CuGaTeSe in Cc, temperature: 300 by r²SCAN+rVV10 -> κL along the highest-κ direction at 300 K (r2SCAN, BTE) 9.51 W/(m K), r2SCAN-BTE orientationally averaged lattice thermal conductivity at 300 K in the isotopically pure limit 9.12 W/(m K), four-phonon contribution to the total scattering rate of heat-carrying phonons at 300 K (BTE, r2SCAN) 12.9 %, MFP below which phonons contribute 50% of κ_lat at 300 K (r²SCAN, BTE) 142.7 nm, r2SCAN-BTE κl ∥ a at 300 K 9.09 W/(m K), κph(300 K) parallel to b from the Peierls–Boltzmann equation at the r²SCAN level 8.39 W/(m K)
Al2Ge4O11 in P-1, temperature: 300 by r²SCAN+D4 -> κL along the highest-κ direction at 300 K (r2SCAN, BTE) 12.51 W/(m K), r2SCAN-BTE orientationally averaged lattice thermal conductivity at 300 K in the isotopically pure limit 7.59 W/(m K), four-phonon contribution to the total scattering rate of heat-carrying phonons at 300 K (BTE, r2SCAN) 14.7 %, MFP below which phonons contribute 50% of κ_lat at 300 K (r²SCAN, BTE) 23.7 nm, r2SCAN-BTE κl ∥ a at 300 K 8.47 W/(m K), κph(300 K) parallel to b from the Peierls–Boltzmann equation at the r²SCAN level 9.14 W/(m K)
HgZnSnTe4 in I-4, temperature: 300 by r²SCAN+rVV10 -> κL along the highest-κ direction at 300 K (r2SCAN, BTE) 1.45 W/(m K), r2SCAN-BTE orientationally averaged lattice thermal conductivity at 300 K in the isotopically pure limit 1.46 W/(m K), four-phonon contribution to the total scattering rate of heat-carrying phonons at 300 K (BTE, r2SCAN) 17.0 %, MFP below which phonons contribute 50% of κ_lat at 300 K (r²SCAN, BTE) 60.1 nm, r2SCAN-BTE κl ∥ a at 300 K 1.45 W/(m K), κph(300 K) parallel to b from the Peierls–Boltzmann equation at the r²SCAN level 1.45 W/(m K)
ZnSiSb2 in I-42d, temperature: 300 by r2SCAN meta-GGA -> κL along the highest-κ direction at 300 K (r2SCAN, BTE) 20.89 W/(m K), r2SCAN-BTE orientationally averaged lattice thermal conductivity at 300 K in the isotopically pure limit 21.08 W/(m K), four-phonon contribution to the total scattering rate of heat-carrying phonons at 300 K (BTE, r2SCAN) 13.5 %, MFP below which phonons contribute 50% of κ_lat at 300 K (r²SCAN, BTE) 403.6 nm, r2SCAN-BTE κl ∥ a at 300 K 20.89 W/(m K), κph(300 K) parallel to b from the Peierls–Boltzmann equation at the r²SCAN level 20.89 W/(m K)
Rb2CdGe in Cmcm, temperature: 300 by r2SCAN meta-GGA -> κL along the highest-κ direction at 300 K (r2SCAN, BTE) 0.91 W/(m K), r2SCAN-BTE orientationally averaged lattice thermal conductivity at 300 K in the isotopically pure limit 0.77 W/(m K), four-phonon contribution to the total scattering rate of heat-carrying phonons at 300 K (BTE, r2SCAN) 17.0 %, MFP below which phonons contribute 50% of κ_lat at 300 K (r²SCAN, BTE) 5.8 nm, r2SCAN-BTE κl ∥ a at 300 K 0.74 W/(m K), κph(300 K) parallel to b from the Peierls–Boltzmann equation at the r²SCAN level 0.64 W/(m K)
orthorhombic MgSiN2 in Pna21 by r²SCAN+rVV10 -> κL along the highest-κ direction at 300 K (r2SCAN, BTE) 62.59 W/(m K)
GaAl4N5 in R3m, temperature: 300, grain: 20 by r2SCAN meta-GGA -> κL along the highest-κ direction at 300 K (r2SCAN, BTE) 190.89 W/(m K), r2SCAN-BTE orientationally averaged lattice thermal conductivity at 300 K in the isotopically pure limit 153.28 W/(m K), four-phonon contribution to the total scattering rate of heat-carrying phonons at 300 K (BTE, r2SCAN) 2.0 %, MFP below which phonons contribute 50% of κ_lat at 300 K (r²SCAN, BTE) 193.1 nm, r2SCAN-BTE κl ∥ a at 300 K 190.89 W/(m K), κph(300 K) parallel to b from the Peierls–Boltzmann equation at the r²SCAN level 190.89 W/(m K)
Li2ThP2 in P-3m1, temperature: 300, grain: 50 by r²SCAN+rVV10 -> κL along the highest-κ direction at 300 K (r2SCAN, BTE) 9.41 W/(m K), r2SCAN-BTE orientationally averaged lattice thermal conductivity at 300 K in the isotopically pure limit 8.41 W/(m K), four-phonon contribution to the total scattering rate of heat-carrying phonons at 300 K (BTE, r2SCAN) 4.0 %, MFP below which phonons contribute 50% of κ_lat at 300 K (r²SCAN, BTE) 71.0 nm, r2SCAN-BTE κl ∥ a at 300 K 9.41 W/(m K), κph(300 K) parallel to b from the Peierls–Boltzmann equation at the r²SCAN level 9.41 W/(m K)
SrCaZn2O4 in P21/c, temperature: 300 by r2SCAN meta-GGA -> κL along the highest-κ direction at 300 K (r2SCAN, BTE) 3.30 W/(m K), r2SCAN-BTE orientationally averaged lattice thermal conductivity at 300 K in the isotopically pure limit 2.70 W/(m K), four-phonon contribution to the total scattering rate of heat-carrying phonons at 300 K (BTE, r2SCAN) 7.3 %, MFP below which phonons contribute 50% of κ_lat at 300 K (r²SCAN, BTE) 14.2 nm, r2SCAN-BTE κl ∥ a at 300 K 3.28 W/(m K), κph(300 K) parallel to b from the Peierls–Boltzmann equation at the r²SCAN level 2.25 W/(m K)
Tl2In10Sn3Te19 in C2, temperature: 300 by r²SCAN+rVV10 -> κL along the highest-κ direction at 300 K (r2SCAN, BTE) 0.29 W/(m K), r2SCAN-BTE orientationally averaged lattice thermal conductivity at 300 K in the isotopically pure limit 0.26 W/(m K), four-phonon contribution to the total scattering rate of heat-carrying phonons at 300 K (BTE, r2SCAN) 15.1 %, MFP below which phonons contribute 50% of κ_lat at 300 K (r²SCAN, BTE) 34.0 nm, r2SCAN-BTE κl ∥ a at 300 K 0.29 W/(m K), κph(300 K) parallel to b from the Peierls–Boltzmann equation at the r²SCAN level 0.24 W/(m K)
Cu2AlBSe4 in I-4 by r2SCAN meta-GGA -> κL along the highest-κ direction at 300 K (r2SCAN, BTE) 5.37 W/(m K)
KTlGa2Te3 in C2/m by r²SCAN+rVV10 -> κL along the highest-κ direction at 300 K (r2SCAN, BTE) 0.73 W/(m K)
GaAl4As5 in I-4, temperature: 300 by r2SCAN meta-GGA -> κL along the highest-κ direction at 300 K (r2SCAN, BTE) 46.82 W/(m K), r2SCAN-BTE orientationally averaged lattice thermal conductivity at 300 K in the isotopically pure limit 46.55 W/(m K), four-phonon contribution to the total scattering rate of heat-carrying phonons at 300 K (BTE, r2SCAN) 9.8 %, MFP below which phonons contribute 50% of κ_lat at 300 K (r²SCAN, BTE) 408.7 nm, r2SCAN-BTE κl ∥ a at 300 K 46.82 W/(m K), κph(300 K) parallel to b from the Peierls–Boltzmann equation at the r²SCAN level 46.82 W/(m K)
KMgAlAs2 in Cccm by r2SCAN meta-GGA -> κL along the highest-κ direction at 300 K (r2SCAN, BTE) 3.88 W/(m K)
Ag2CuAsS4 in Pc by r2SCAN meta-GGA -> κL along the highest-κ direction at 300 K (r2SCAN, BTE) 0.49 W/(m K)
actinium oxide (Ac2O3) in P-3m1, temperature: 300 by r2SCAN meta-GGA -> κL along the highest-κ direction at 300 K (r2SCAN, BTE) 3.79 W/(m K), r2SCAN-BTE orientationally averaged lattice thermal conductivity at 300 K in the isotopically pure limit 3.65 W/(m K), four-phonon contribution to the total scattering rate of heat-carrying phonons at 300 K (BTE, r2SCAN) 16.0 %, MFP below which phonons contribute 50% of κ_lat at 300 K (r²SCAN, BTE) 13.1 nm, r2SCAN-BTE κl ∥ a at 300 K 3.79 W/(m K), κph(300 K) parallel to b from the Peierls–Boltzmann equation at the r²SCAN level 3.79 W/(m K)
zinc-blende GaN in F-43m, temperature: 300, grain: 1 by r2SCAN meta-GGA -> κL along the highest-κ direction at 300 K (r2SCAN, BTE) 224.05 W/(m K), r2SCAN-BTE orientationally averaged lattice thermal conductivity at 300 K in the isotopically pure limit 323.16 W/(m K), four-phonon contribution to the total scattering rate of heat-carrying phonons at 300 K (BTE, r2SCAN) 5.8 %, MFP below which phonons contribute 50% of κ_lat at 300 K (r²SCAN, BTE) 289.7 nm, r2SCAN-BTE κl ∥ a at 300 K 224.05 W/(m K), κph(300 K) parallel to b from the Peierls–Boltzmann equation at the r²SCAN level 224.05 W/(m K); vs lab value: GaN (P63mc): thermal conductivity 2 W/(cm K) (single crystal, 1e+18 carriers per cm³, in the basal plane, 298 K, n-type, laser flash)
Ba2HgSe3 in Pnma, temperature: 300 by r²SCAN+rVV10 -> κL along the highest-κ direction at 300 K (r2SCAN, BTE) 1.22 W/(m K), r2SCAN-BTE orientationally averaged lattice thermal conductivity at 300 K in the isotopically pure limit 0.96 W/(m K), four-phonon contribution to the total scattering rate of heat-carrying phonons at 300 K (BTE, r2SCAN) 8.1 %, MFP below which phonons contribute 50% of κ_lat at 300 K (r²SCAN, BTE) 23.4 nm, r2SCAN-BTE κl ∥ a at 300 K 0.89 W/(m K), κph(300 K) parallel to b from the Peierls–Boltzmann equation at the r²SCAN level 1.22 W/(m K)
CsNbMoTe4 in Pbcm, temperature: 300 by r2SCAN meta-GGA -> κL along the highest-κ direction at 300 K (r2SCAN, BTE) 2.86 W/(m K), r2SCAN-BTE orientationally averaged lattice thermal conductivity at 300 K in the isotopically pure limit 2.05 W/(m K), four-phonon contribution to the total scattering rate of heat-carrying phonons at 300 K (BTE, r2SCAN) 8.0 %, MFP below which phonons contribute 50% of κ_lat at 300 K (r²SCAN, BTE) 24.4 nm, r2SCAN-BTE κl ∥ a at 300 K 2.86 W/(m K), κph(300 K) parallel to b from the Peierls–Boltzmann equation at the r²SCAN level 0.52 W/(m K)
La6AgIn3Te14 in P3, temperature: 300 by r2SCAN meta-GGA -> κL along the highest-κ direction at 300 K (r2SCAN, BTE) 0.53 W/(m K), r2SCAN-BTE orientationally averaged lattice thermal conductivity at 300 K in the isotopically pure limit 0.50 W/(m K), four-phonon contribution to the total scattering rate of heat-carrying phonons at 300 K (BTE, r2SCAN) 9.2 %, MFP below which phonons contribute 50% of κ_lat at 300 K (r²SCAN, BTE) 32.6 nm, r2SCAN-BTE κl ∥ a at 300 K 0.53 W/(m K), κph(300 K) parallel to b from the Peierls–Boltzmann equation at the r²SCAN level 0.53 W/(m K)
CaTaNbO4 in Pma2, temperature: 300 by r2SCAN meta-GGA -> κL along the highest-κ direction at 300 K (r2SCAN, BTE) 33.63 W/(m K), r2SCAN-BTE orientationally averaged lattice thermal conductivity at 300 K in the isotopically pure limit 24.55 W/(m K), four-phonon contribution to the total scattering rate of heat-carrying phonons at 300 K (BTE, r2SCAN) 2.7 %, MFP below which phonons contribute 50% of κ_lat at 300 K (r²SCAN, BTE) 75.0 nm, r2SCAN-BTE κl ∥ a at 300 K 30.91 W/(m K), κph(300 K) parallel to b from the Peierls–Boltzmann equation at the r²SCAN level 7.56 W/(m K)
In2AsP in Pna21 by r2SCAN meta-GGA -> κL along the highest-κ direction at 300 K (r2SCAN, BTE) 37.13 W/(m K)
Cu2WTe4 in I-42m, temperature: 300 by r²SCAN+rVV10 -> κL along the highest-κ direction at 300 K (r2SCAN, BTE) 4.56 W/(m K), r2SCAN-BTE orientationally averaged lattice thermal conductivity at 300 K in the isotopically pure limit 3.53 W/(m K), four-phonon contribution to the total scattering rate of heat-carrying phonons at 300 K (BTE, r2SCAN) 9.4 %, MFP below which phonons contribute 50% of κ_lat at 300 K (r²SCAN, BTE) 55.7 nm, r2SCAN-BTE κl ∥ a at 300 K 4.56 W/(m K), κph(300 K) parallel to b from the Peierls–Boltzmann equation at the r²SCAN level 4.56 W/(m K)
Ag2CdSiTe4 in I-42m, temperature: 300 by r²SCAN+rVV10 -> κL along the highest-κ direction at 300 K (r2SCAN, BTE) 0.84 W/(m K), r2SCAN-BTE orientationally averaged lattice thermal conductivity at 300 K in the isotopically pure limit 0.77 W/(m K), four-phonon contribution to the total scattering rate of heat-carrying phonons at 300 K (BTE, r2SCAN) 32.4 %, MFP below which phonons contribute 50% of κ_lat at 300 K (r²SCAN, BTE) 16.7 nm, r2SCAN-BTE κl ∥ a at 300 K 0.84 W/(m K), κph(300 K) parallel to b from the Peierls–Boltzmann equation at the r²SCAN level 0.84 W/(m K)